- hydroxylated monoclinic HfO2(-111), with 2.3 terminal OH and 2.3 bridging OH per nm², Hf atom (in C4H11HfN2; bonded to 2 N and C, and to 2 O of the surface) of the adsorbed product of the step O-Hf(NMe2)3* → O-Hf(NMe2)(NMeCH2)* + HNMe2 (earlier: Hf(NMe2)4 binds at O-H and loses NMe2 as HNMe2), coverage 0.76 per nm²: PBEsol ΔSCF on r2SCAN+rVV10 geometries (remark: its lab check passed, but had no case like this; the product may have lower forms; less sure for a transition metal in a compound) ΔBE(Hf 4f7/2) vs. the substrate peak -0.76 eV